Calculated properties

Task: estimate the DFT (PBEsol) result for the (001) surface of tetragonal MoW2 (I4/mmm) (14.2 Å thick).
Answer: surface energy γ 4.36 J/m2